First-principles data

## amorphous InGaZnO4 generated with a cooling rate of 3 K/ps, metal atom (of those within 4 Å) whose 1s level changes most at interstitial H (charge +1)
LAK ΔSCF on r2SCAN geometries results
remark: not checked against measurements; a learned potential made the glass; without the cell's charged background, about 0.2 eV higher per unit of positive charge; some sites include a lasting rearrangement of the glass
site-averaged In 3d CLS in 5-fold oxygen coordination (7 sites, site BE minus mean In BE in the defect-free film): 0.41 eV
site-averaged In 3d CLS in 6-fold oxygen coordination (8 sites, site BE minus mean In BE in the defect-free film): 0.11 eV

## bixbyite indium oxide, complex formed by an oxygen monovacancy and a zinc substitutional on indium (VO–ZnIn), charge +1, on the In site with 6 O at 2.13 to 2.23 Å, atom: In with 5 O at 2.09 to 2.15 Å, 2.4 Å from the defect
r2SCAN ΔSCF results
remark: such values missed their lab check, which had only other elements
In 3d core-level shift relative to the same site in the perfect crystal: 0.81 eV
In 3d core-level binding energy shift relative to the average over In sites in the perfect crystal: 0.78 eV
initial-state In 3d binding-energy shift with respect to the corresponding site in the pristine crystal: 0.88 eV
final-state contribution to the In 3d core-level shift relative to the same site in the perfect crystal: -0.07 eV